First-principles data

Task: estimate the r2SCAN-D4//ωB97X-D3(BJ) result for the I⁻ + FeI(CO)4⁺ ion-pair channel of gas-phase FeI2(CO)4 under electron impact (remark: not checked against measurements).
Answer: thermochemical threshold energy at 0 K 6.68 eV

Task: estimate the PBE0-D3(BJ)//ωB97X-D3(BJ) result for the gas-phase ion-pair formation e⁻ + RuMeCl → RuCl⁺ + CH3⁻ + e⁻ (remark: not checked against measurements; a ground state's spin is unsure).
Answer: thermochemical threshold energy at 0 K 10.45 eV

Q: What does ωB97M-V//ωB97X-D3(BJ) give for RuI⁻ formation from gaseous RuI(CO) by electron-induced dipolar dissociation with loss of CO⁺ (remark: not checked against measurements; a ground state's spin is unsure)?
A: The thermochemical threshold energy at 0 K is 14.33 eV.

Task: estimate the ωB97M-V//ωB97X-D3(BJ) result for the gas-phase dissociative electron attachment e⁻ + Mo(allyl)(CO)2 → Mo(allyl)(CO)⁻ + CO (remark: not checked against measurements; a ground state's spin is unsure).
Answer: thermochemical threshold energy at 0 K 0.84 eV

Q: What does ωB97M-V//ωB97X-D3(BJ) give for the gas-phase dissociative ionization e⁻ + GaCl(NH2)2 → Ga(NH2)2⁺ + Cl + 2 e⁻ (remark: not checked against measurements)?
A: The thermochemical threshold energy at 0 K is 11.16 eV.

Task: estimate the B2GP-PLYP-D3(BJ)//ωB97X-D3(BJ) result for dissociative ionization of gaseous SiHClBrI into SiHClI + Br⁺ + 2 e⁻ by electron impact (remark: not checked against measurements).
Answer: thermochemical threshold energy at 0 K 15.48 eV

Task: estimate the CCSD(T)//ωB97X-D3(BJ) result for the gas-phase ion-pair formation e⁻ + Co(CO)(NO)(OH2) → Co(CO)(OH2)⁺ + NO⁻ + e⁻ (remark: not checked against measurements; some of this molecule's thresholds have a large triples correction).
Answer: thermochemical threshold energy at 0 K 8.03 eV

Q: What does PBE0-D3(BJ)//ωB97X-D3(BJ) give for the gas-phase ion-pair formation e⁻ + Ir(Me-amd)(CO)2 → Ir(Me-amd)(CO)⁻ (rearranged) + CO⁺ + e⁻ (Me-amd: N,N'-dimethylacetamidinato) (remark: not checked against measurements)?
A: The thermochemical threshold energy at 0 K is 15.73 eV.

Task: estimate the r2SCAN-D4//ωB97X-D3(BJ) result for dissociative electron attachment to gas-phase AgF2 yielding F⁻ and AgF (remark: not checked against measurements).
Answer: thermochemical threshold energy at 0 K -0.83 eV

Q: What does r2SCAN-D4//ωB97X-D3(BJ) give for the gas-phase dissociative electron attachment e⁻ + GeHEt2 → GeEt2⁻ + H (remark: not checked against measurements)?
A: The thermochemical threshold energy at 0 K is 1.66 eV.

Q: What does CCSD(T)//ωB97X-D3(BJ) give for the gas-phase dissociative electron attachment e⁻ + tBuCl → tBu⁻ + Cl (parent molecule: tert-butyl chloride) (remark: not checked against measurements)?
A: The thermochemical threshold energy at 0 K is 3.63 eV.

Q: What does B2GP-PLYP-D3(BJ)//ωB97X-D3(BJ) give for gas-phase OH⁺ formation via e⁻ + TiCl2(OH) → TiCl2 + OH⁺ + 2e⁻ (remark: not checked against measurements)?
A: The thermochemical threshold energy at 0 K is 17.88 eV.